Calculated properties

| formula | symmetry | system | functional | resistivity's change with a tenth of the assumed scattering rate [%] | paramagnet's power factor at 600 K by DMFT [μW/(cm K²)] | paramagnet's electronic thermal conductivity at 600 K by DMFT [W/(m K)] |
|---|---|---|---|---|---|---|
| MnFeB | C2/m | double counting: fixed, bands: r2scan, kelvin: 600 | r²SCAN+DMFT at 600 K with a fixed double counting | 21 | 0.0 | 17.8 |
| MnFeSi3 | P-4c2, no. 116 | double counting: fixed, bands: r2scan, kelvin: 600 | r²SCAN+DMFT at 600 K with a fixed double counting | 19 | 4.2 | 3.4 |
| Fe7Te6 | Cmm2 | double counting: fixed, bands: r2scan, kelvin: 600 | r²SCAN+DMFT at 600 K with a fixed double counting | 1 | 0.5 | 3.7 |